Ge1 Pt2 Si1 in Pmn21, (100) face, 3.6 Å film by revPBE → mean density of states in a window of roughly ±0.2 eV centred on EF 0.485 states/eV per atom
tetragonal SrTiO3, Ti_Sr[0] defect, 40-atom cell, from the pure elements by DFT (PBEsol) → defect formation enthalpy ΔHf 3.94 eV
O6 Ru1 Sr2 Zr1 in P4/mmm by DFT (PBEsol) → lattice constant a 5.681 angstrom, unit-cell edge length c 4.005 angstrom, calculated density 5.955 g/cc, mean NN distance 2.150 angstrom, average distance between Sr and its 12 nearest neighbours 2.838 angstrom
Al2In3P3Sb2 in Cm by DFT (PBEsol) → average electron effective mass 0.07 m_0
Bi1 O2 Rb1 in C2/c, (001) face, 10.1 Å film by DFT (PBE) → calculated minimum direct energy gap 2.191 eV
Co1 Mn2 Ni1 in P4/mmm, (110) face, 8.1 Å film by DFT (PBEsol) → mean density of states in a window of roughly ±0.2 eV centred on EF 1.123 states/eV per atom, spin polarization near EF 34.79 %, largest atomic spin magnetic moment 3.281 μB
Cu3 Si1 in I4/mmm, (100) face, 7.2 Å film by revPBE → work function 4.45 eV
C11b MoSi2, (001) face, 15.7 Å film by DFT (LDA) → mean density of states in a window of roughly ±0.2 eV centred on EF 0.258 states/eV per atom
monoclinic Ga2O3, (100) face, 17.9 Å film by DFT (r2SCAN) → calculated energy gap 2.87 eV [measured: bulk Ga2O3 (β, C2/m): optical gap = 4.7 eV (single crystal, (100) face, UV transmission)]
CrPAs in C2/m by SevenNet-0 (machine-learned potential) (remark: doubtful: it relaxed to a cell whose proportions differ from the given one's by over 8%) → B0 125 GPa
Al2 Ru1 in P4/mmm, Ge_Al defect, 1 in 16 by DFT (PBE) → mean density of states in a window of roughly ±0.4 eV centred on EF 0.370 states/eV per atom
hcp Li, (0001) face, 5.0 Å film by DFT (PBEsol) → surface energy γ 0.54 J/m^2
WZ GaAs, (11-20) face, 4.1 Å film by HSE06@PBE → EA 3.45 eV [measured: GaAs (F-43m): electron affinity = 4.07 eV (300 K)]
C1 Ge2 Si3 in P3m1, Cu_i[0] defect, 24-atom cell by DFT (PBEsol) → mean density of states in a window of roughly ±0.4 eV centred on EF 0.178 states/eV per atom
β-Zr2N2S, (11-20) face, 3.6 Å film by DFT (LDA) → mean NN distance 2.114 angstrom, z_max − z_min of the slab's atomic positions 2.260 angstrom, shortest interatomic contact 1.996 angstrom
Bi1 Pt1 Y1 in F-43m, Cu_Pt defect, 12.5% Cu by DFT (LDA) → lattice constant a 6.597 angstrom, average bond length at the dopant site (8 nearest neighbors) 2.841 angstrom, atomic volume change ΔΩ/Ω0 -0.272 %
Li3 Na1 S6 in Cm by DFT (PBEsol) → calculated energy gap 0.84 eV
MgPb in P4/mmm, (110) surface, 7.8 Å film by DFT (PBE) → work function 3.86 eV
O1 Sn1, F_O defect in a sheet, 25% F by DFT (PBE) → mean density of states in a window of roughly ±0.4 eV centred on EF 0.401 states/eV per atom
Al1 As2 In2 P1 in P3m1, (11-20) face, 6.3 Å film by PBEsol+D3 → IP 5.16 eV
Ti2PbC MAX phase, Hf_Ti defect, 1 in 16 by DFT (LDA) (remark: doubtful: it includes the strain energy of another functional's geometry) → substitution energy 0.05 eV
Cd1 Hg1 Se2 in P3m1, (11-20) face, 8.7 Å film by DFT (PBEsol) → EA 4.52 eV
InBi in P4/nmm, (100) surface, 9.9 Å film by DFT (PBEsol) (remark: doubtful: it includes the strain energy of another functional's geometry) → surface energy γ 0.47 J/m^2
B4 Cr1 Fe8 Mn1 Si2 in I4/m by DFT (PBEsol) → net spin moment 0.85 μ_B/atom
Mo1 Se2, 2D sheet by DFT (PBEsol) → EA 3.77 eV
Ge1 Hf1 O8 Sn2 in Cmm2 by DFT (PBE) → lattice constant a 6.706 angstrom, lattice parameter b 6.743 angstrom, unit-cell edge length c 6.323 angstrom
Hf3 N4 Nb1 in Pm-3m by DFT (PBE) → mean density of states in a window of roughly ±0.4 eV centred on EF 0.390 states/eV per atom
AlSb in I-4m2, Sn substituting for Al, under -1.5% of biaxial strain in the (001) plane, 12.5% Sn by DFT (LDA) → lattice constant a 4.269 angstrom, average bond length at the dopant site (4 nearest neighbors) 2.811 angstrom, atomic volume change ΔΩ/Ω0 2.085 %
S4 Ti1 Zr1 in Pc by DFT (PBE) → calculated energy gap 0.55 eV
Ta, (110)-oriented slab, about 14 Å thick, with W for the outermost Ta by DFT (r2SCAN) → work function 4.76 eV
Ga1 In1 Te2 in P4/mmm, Pb_In defect, 25% Pb by DFT (PBEsol) → mean density of states in a window of roughly ±0.4 eV centred on EF 0.411 states/eV per atom
WMoS2Te2 in Cm, Al substituting for Mo, 1 in 6 by PET-OMat-S+D3(BJ) (machine-learned potential) → substitution energy 1.85 eV